According to r2SCAN + Landauer transport, S at the Σ = 5 (310)[001] symmetric tilt grain boundary in bcc W (interstitial, 1.26 solute atoms per nm²) (remark: this method missed its lab check on pure metals' clean boundaries; may not be converged) has a specific resistance added to the clean boundary's of 0.090 fΩ m², a specific resistance of 1.22 fΩ m², a mean electron reflection probability of 51.5 % and a Landauer conductance per area of 0.4222 ×10¹⁵ S/m². According to r2SCAN + Landauer transport, Ta solute at the fcc Ir Σ3 (111)[1-10] STGB (coherent twin) (substituting for Ir, 5.21 solute atoms per nm²) (remark: this method missed its lab check on pure metals' clean boundaries; may not be converged) has a specific resistance added to the clean boundary's of 0.305 fΩ m², a specific resistance of 0.403 fΩ m², a mean electron reflection probability of 43.3 % and a Landauer conductance per area of 1.075 ×10¹⁵ S/m².